| Formula | Symmetry | Functional | Bulk elastic modulus [GPa] |
|---|---|---|---|
| hexagonal BaPtSb | P-6m2 | r2SCAN+rVV10 | 67 |
| orthorhombic BaCu(PO$_4$)F | P2$_1$2$_1$2$_1$ | r2SCAN meta-GGA | 85 |
| MnIr3 | I4/mmm | r2SCAN meta-GGA | 289 |
| stannite Ag$_2$CdSnS$_4$ | - | r2SCAN+rVV10 | 61 |